NbWS4, sheet, +2% biaxial strain in its plane by GFN1-xTB (tight binding) -> density of states within about 0.2 eV of the Fermi level 0.869 states/eV per atom, energy relative to the unstrained cell 7.963 meV/atom, mean in-plane stress, positive in tension 1.840 N/m
SnGe7Si4 [Cm] by DFT-LDA -> volume 21.8 Å³ per atom
PtWS3Te [P3m1] by PBE+D3(BJ) -> density of states within about 0.2 eV of the Fermi level 0.526 states/eV per atom
ordered Ba0.5Sr0.5TiO3 [P4/mmm] by DFT (PBEsol) -> mean electron mass 0.55 electron masses
ordered Sn0.125Ge0.625Si0.25 [P3m1], P3m1 ordering, 40% unlike pairs by DFT (PBEsol) -> density of states within about 0.4 eV of the Fermi level 0.110 states/eV per atom, energy relative to the P3m1 order with 20% unlike pairs 1.818 meV/atom
HfGeSi2O8 [C222] by MACE-MPA-0 (machine-learned potential) -> volume 10.6 Å³ per atom
NiIrV2Si2 [R3m] by PET-OMat-S (machine-learned potential) -> shear modulus (Hill average) 30.69 GPa, Young's modulus (Hill average) 86.51 GPa, elastic constant C11 220.3 GPa, elastic constant C12 113.9 GPa, elastic constant C13 134.2 GPa, elastic constant C33 235.8 GPa
Ti2Zn3Sb4 [P-43m], at 1 GPa by DFT-LDA -> calculated band gap 0.00 eV
lutetium orthotantalate (LuTaO4) [I-4m2] by DFT (PBEsol) -> hole mass (harmonic mean over directions) 2.829 m_e, shear modulus (Hill average) 44.99 GPa, Young's modulus (Hill average) 124.6 GPa, elastic constant C11 378.6 GPa, elastic constant C12 98.34 GPa
iron diiodide (FeI2), two-dimensional (2D) nanosheet, under an in-plane biaxial strain of +2.4% by HSE03 -> largest spin moment on one atom 3.591 μB
MnCaSi [P4/nmm] by DFT-LDA (remark: doubtful: it includes the strain energy of another functional's geometry) -> energy of formation -0.35 eV per atom
Pb2SnSe3 [P-3m1] by MACE-MPA-0 (machine-learned potential) -> lowest optical phonon at the zone centre (negative if imaginary) 37.62 cm⁻¹
Bi2Hg3S2Cl8 [C2/m], -3% biaxial (001) strain at constant perpendicular cell length by PBE+D3(BJ) -> energy relative to the unstrained cell 12.00 meV/atom, mean in-plane stress, positive in tension -2.565 GPa
ordered BeZn0.5Cd0.5O2 [Pm], uniaxial [100] strain of -1.5% by DFT (PBEsol) -> mean electron mass 0.31 electron masses
ordered Mg0.5Cd0.5I1.25Cl0.75, two-dimensional (2D) nanosheet by DFT (PBE) -> ionization potential 6.07 eV
ordered Sc0.5Ga0.5BN2 [P-42m], uniaxial [110] strain of +1.6% by GW (G0W0 from PBE) -> calculated band gap 3.38 eV
MoV2NbSe6 [R3] by DFT (PBEsol) (remark: doubtful) -> volume 19.0 Å³ per atom
ordered InGa0.5Al0.5O3 [P-6m2], +1% (0001) biaxial strain by DFT (PBEsol) -> lattice constant a 3.326 Å, lattice constant c 11.87 Å, density 6.164 g/cm³, mean distance to the nearest neighbour 1.967 Å, shortest distance from In to its first shell of neighbours 2.190 Å, longest distance from In to its first shell of neighbours 2.191 Å
Ca3PCl3 [Pm-3m] by DFT (PBEsol) -> calculated smallest direct gap 1.659 eV
Cu2Co8TaTi [R3m], uniaxial [0001] strain of -3% by DFT (PBEsol) -> density of states within about 0.4 eV of the Fermi level 1.237 states/eV per atom, spin polarisation near the Fermi level -46.61 %, largest spin moment on one atom 1.074 μB, energy relative to the unstrained cell 9.185 meV/atom, uniaxial stress, positive in tension -8.591 GPa
Cu7Mo3Ti3 [R3m] by EAM (force field) -> volume 14.1 Å³ per atom
Al6Cu4CoNi [P2/m] by DFT (PBEsol) -> density of states within about 0.4 eV of the Fermi level 0.312 states/eV per atom
Hg3Pd7Ba2O14 [C2/m], uniaxial [001] strain of +1.2% by DFT (PBE) -> density of states within about 0.4 eV of the Fermi level 0.190 states/eV per atom, energy relative to the unstrained cell 0.891 meV/atom, uniaxial stress, positive in tension 1.568 GPa
C14 Laves phase Fe2Nb [P63/mmc], +2% biaxial (0001) strain at constant perpendicular cell length by WC -> density of states within about 0.4 eV of the Fermi level 1.413 states/eV per atom, spin polarisation near the Fermi level -5.30 %, largest spin moment on one atom 1.458 μB